Computed values

Calculations on a surface Pd atom (bonded to 9 Pd, and to N and Si of the adsorbate; 0.1 Å above the adsorbate-free surface's top heavy atom) beside reacted SiH(NMe2)3 (split into C6H18N3Si (on Pd) and H (on Pd)) on bare Pd(111) (coverage 0.95 per nm²) with PBEsol ΔSCF on r2SCAN+rVV10 geometries (remark: its lab check passed, but had no case like this; other products may be lower) yield an E_B(Pd 3d5/2) (E_F = 0, calibrated to one experimental line) of 335.50 eV and a Pd 3d5/2 CLS relative to the substrate component of 0.41 eV.